DFT results

Within DFT-PBEsol, a Ti substitutional on Y (TiY) in AlB2-type YB$_{2}$ [P6/mmm, hexagonal] (1 in 8) is found to have a density of states N(E) averaged over approximately E$_{F}$ ± 0.4 eV of 0.340 states/eV per atom.
Ag2ZnAsS4 [I-4] was studied in v2-sregTM, where its density of states N(E) averaged over approximately E$_{F}$ ± 0.4 eV equals 0.305 states/eV per atom.
Pd$_{5}$AuCu$_{2}$ [I4/mmm, tetragonal] was studied in r²SCAN+rVV10+SOC, where its density of states N(E) averaged over approximately E$_{F}$ ± 0.4 eV equals 0.815 states/eV per atom.
A neutral vacant Al site (VAl) in Rh$_{2}$CoAl$_{4}$ [P4/mmm, tetragonal] (28-atom cell) was studied in optB86b-vdW, where its density of states N(E) averaged over approximately E$_{F}$ ± 0.4 eV equals 0.409 states/eV per atom.
Substitutional Sb (SbTe) in Te [Pm$\bar{3}$m, cubic] (1 in 64) was studied in rev-vdW-DF2, where its density of states N(E) averaged over approximately E$_{F}$ ± 0.4 eV equals 0.572 states/eV per atom.
Within HISS, Hf substituting for Ti in Ti2Rh4Ni2B [I4/mmm] (1 in 8) is found to have a density of states N(E) averaged over approximately E$_{F}$ ± 0.4 eV of 0.413 states/eV per atom.
A neutral Si-on-Ge antisite in CaIr2SiGe [I4mm] (25-atom cell) was studied in vdW-DF-cx, where its density of states N(E) averaged over approximately E$_{F}$ ± 0.4 eV equals 0.297 states/eV per atom.
Pd$_{13}$Te$_{3}$ [Fd$\bar{3}$m, cubic] was studied in DFT (LDA), where its density of states N(E) averaged over approximately E$_{F}$ ± 0.4 eV equals 0.636 states/eV per atom.